Simulation summary

| formula | space group | method | remark | formation energy [eV/atom] |
|---|---|---|---|---|
| FrK2Au3Sb2 | R-3m | PET-MAD-S 1.6 (machine-learned potential) | - | -0.55 |
| SrAg3 | P63/mmc | DFT-HSE06 | - | -0.19 |
| WNi₇ | I4/mmm | DFT-r2SCAN | doubtful: it includes the strain energy of another functional's geometry | 0.03 |
| Sc₂O | I4₁/amd | DFT-PBEsol | - | -2.10 |
| Ti₂InGe | P4/mmm | PET-OMat-S (machine-learned potential) | - | -0.31 |
| Hf₂PdS₆ | P-1 | MS-B86bl | doubtful: it includes the strain energy of another functional's geometry | -0.96 |
| NaRhCl₆ | R-3 | DFT-PBEsol | - | -0.74 |
| Mg₂AgF₅ | Cmcm | optB88-vdW | doubtful: it includes the strain energy of another functional's geometry | -3.10 |
| Ga7PAs2Sb4 | R3m | DFT-PBEsol | - | -0.16 |
| ZrNbSnS₆ | P3m1 | r2SCAN+rVV10 | - | -1.20 |
| CoGe (cobalt monogermanide) | F-43m | RPA@r2SCAN | - | 0.69 |
| FeCo₇ | P-6m2 | DFT-HSE06 | doubtful: the cell isn't fully relaxed | -0.10 |
| Zr2Sn | I4/mcm | DFT-r2SCAN | - | -0.51 |
| InGa₄As₄Sb | Cm | DFT-r2SCAN | - | -0.38 |
| Na2LiSbSe4 | I-4 | DFT-PBEsol | doubtful: it relaxed to a cell whose proportions differ from the given one's by over 8% | -0.70 |
| Nb5Al3C | P63/mcm | DFT-PBEsol | - | -0.40 |
| ScSi₂ (scandium disilicide) | I4/mmm | DFT-PBEsol | - | -0.38 |
| GeSi₂ | Cmcm | PET-OMat-S (machine-learned potential) | - | 0.46 |
| NiCu | Pm-3m | optB86b-vdW | - | 0.08 |
| Sc₅PdAl₄ | P4/mmm | AM05 | doubtful: it includes the strain energy of another functional's geometry | -0.54 |
| RhRu₇ | Fm-3m | WC | doubtful: it includes the strain energy of another functional's geometry | 0.10 |
| La₂FeAlO₆ | Fm-3m | DFT-PBEsol | - | -2.92 |
| MgSnBr₆ | P312 | WC | - | -1.02 |
| BiNiO3 | R-3c | DFT-r2SCAN | - | -1.11 |